Calculated properties

DFT-PBEsol predicts that grain boundary diffusion of Ga along the Σ5 (210)[001] symmetric tilt grain boundary in fcc Cu (remark: the same calculation in r2SCAN missed its lab check) has a migration energy of the Ga–vacancy pair on Cu sites along [001] of 0.53 eV, a migration energy of the Ga–vacancy pair on Cu sites along [12̄0] of 0.53 eV and a migration activation energy E_m of interstitial(cy) Ga parallel to [001] of 0.65 eV.